We ran HSE06 on an Ag interstitial defect (Agᵢ) in cubic CdMg₃Te₄ (space group P4̄3m) (ordered phase of the alloy) (remark: a lower state may be missing; this method missed its lab check) and found that its q_max (stable charge states) is 1 e. When a P interstitial defect (Pᵢ) in 4H-SiC (space group P6₃mc) is calculated with HSE06 (remark: a lower state may be missing; the guest may have taken a host atom's site; a further charge may be stable; this method missed its lab check), the q_max (stable charge states) is 5 e.